* ordered ZrSe₁.₅Te₀.₅ (C2/m, monoclinic): HSE06+D3 length of lattice vector a 14.60 Å, b lattice parameter 3.834 Å, lattice parameter c 13.22 Å, crystal density 5.508 g/cc, mean nearest-neighbour distance 2.703 Å, conventional unit cell angle β 116.9 deg
* AgCu4AuSn2 (Amm2), Mg substituting for Ag, 1 in 4: r2SCAN meta-GGA length of lattice vector a 4.375 Å, b lattice parameter 5.925 Å, lattice parameter c 9.739 Å, avg. dopant–NN distance (12 neighbors) 2.878 Å, lattice volume change on a per-atom basis 0.413 %
* Ag₂Pd₉Nb (P4/mmm, tetragonal): r2SCAN meta-GGA length of lattice vector a 3.954 Å, lattice parameter c 11.84 Å
* Al₉Mo₃Ti₄ (P4/mmm, tetragonal): r2SCAN meta-GGA length of lattice vector a 5.520 Å, lattice parameter c 8.124 Å
* AlCl3, Sn substituting for Al in a sheet, 1 in 8: r2SCAN meta-GGA length of lattice vector a 6.066 Å, z_max − z_min of the atomic positions 2.862 Å, avg. dopant–NN distance (6 neighbors) 2.600 Å, per-atom area change ΔA/A_0 3.512 %
* SiSe₂ (C2/m, monoclinic): HSE06+D3 length of lattice vector a 5.903 Å, b lattice parameter 10.45 Å, lattice parameter c 5.856 Å
* ε-FeSi (P2₁3, cubic), Ni dopant on a Si site, site fraction 1/16: r2SCAN meta-GGA length of lattice vector a 4.453 Å, avg. dopant–NN distance (13 neighbors) 2.545 Å
* TaSnO₃ (C2, monoclinic): r2SCAN meta-GGA length of lattice vector a 5.307 Å, b lattice parameter 9.179 Å, lattice parameter c 7.047 Å, conventional unit cell angle β 103.4 deg
* CuZrGe (P4/nmm, tetragonal), Pt dopant on a Cu site, site fraction 1/8: r2SCAN meta-GGA length of lattice vector a 3.838 Å, lattice parameter c 6.708 Å, avg. dopant–NN distance (12 neighbors) 2.755 Å, lattice volume change on a per-atom basis 1.201 %
* NiMn₃ (I4/mmm, tetragonal): DFT (PBEsol) (remark: doubtful) length of lattice vector a 3.498 Å, lattice parameter c 6.884 Å
* Sn₂Co (I4/mcm, tetragonal), Ta dopant on a Sn site, site fraction 1/16: r2SCAN meta-GGA length of lattice vector a 6.272 Å, lattice parameter c 5.431 Å, avg. dopant–NN distance (15 neighbors) 3.090 Å, lattice volume change on a per-atom basis -1.169 %
* Ga₃In₄As₆Sb (Cm, monoclinic), Se dopant on an As site (site 2 of 6), site fraction 1/18: r2SCAN meta-GGA length of lattice vector a 7.367 Å, b lattice parameter 4.252 Å, lattice parameter c 24.42 Å, avg. dopant–NN distance (4 neighbors) 2.736 Å, lattice volume change on a per-atom basis 0.880 %
* beta-K2SO4-type Ba₂SiO₄, Lu dopant on a Ba site (7-fold site), site fraction 1/8: r2SCAN meta-GGA length of lattice vector a 7.545 Å, b lattice parameter 5.671 Å, lattice parameter c 10.25 Å, avg. dopant–NN distance (7 neighbors) 2.409 Å, lattice volume change on a per-atom basis -2.012 %
* CdSr₂TeO₆ (C2/m, monoclinic): r2SCAN meta-GGA length of lattice vector a 9.961 Å, b lattice parameter 5.755 Å, lattice parameter c 5.857 Å
* PtIn2 (Fm-3m), Li substituting for In, 1 in 16: r2SCAN meta-GGA length of lattice vector a 6.389 Å, avg. dopant–NN distance (4 neighbors) 2.813 Å, lattice volume change on a per-atom basis -0.692 %
* CaTi2O4 (Cmcm), Ba substituting for Ca, 16.7% Ba: r2SCAN meta-GGA length of lattice vector a 3.115 Å, b lattice parameter 9.737 Å, lattice parameter c 10.11 Å, avg. dopant–NN distance (6 neighbors) 2.532 Å, lattice volume change on a per-atom basis 2.518 %